Computed values

Compound & Space group & Case & Functional & Remark & κ$_{L}$ at 200 K [W/m-K] & κ$_{L}$ at 400 K [W/m-K] & κ$_{L}$ at 600 K [W/m-K] \\
\hline
3C-SiC & F$\bar{4}$3m, no. 216 & copper on the silicon site (CuSi), defect conc. 1E20/cm³, zero charge, 3 unpaired e⁻ & PBEsol (partly with r²SCAN force constants) + T-matrix and Boltzmann transport & the same calculation in r2SCAN missed its lab check; leaves out scattering by the defect's spin or reorientation; may not be converged in the phonon mesh; from a small supercell, whose images affect the defect strongly & 326 & 168 & 118 \\
AlN & - & hafnium on the aluminum site (HfAl), charge state +1, free-carrier scattering neglected, defect concentration 1 × 10²⁰ cm⁻³, directionally averaged & HSE06 (partly with r²SCAN force constants) + T-matrix and Boltzmann transport & the same calculation in r2SCAN missed its lab check on dopants that give free carriers; the defect's scattering is probably a little low & 142 & 93.1 & 69.0 \\
C & Fd-3m & Zr on C's site, neutral, 1e20 defects/cm³ & HSE06 (partly with r²SCAN force constants) + T-matrix and Boltzmann transport & the same calculation in r2SCAN missed its lab check; from a small supercell, whose images affect the defect strongly & 733 & 414 & 376 \\